Calculated properties

At the rev-vdW-DF2 with spin-orbit coupling level, monolayer GaSe-type AlSe on a polar monolayer of CuInP2Se6 (√3×√3 on 1×1 cells, rotated by 30°, the polar layer strained to fit, as the polar layer's dipole switches from away from GaSe-type AlSe to toward it) (remark: not checked against measurements) shows a change in the mean electrostatic potential at GaSe-type AlSe's atoms relative to the polar layer's of 0.258 V.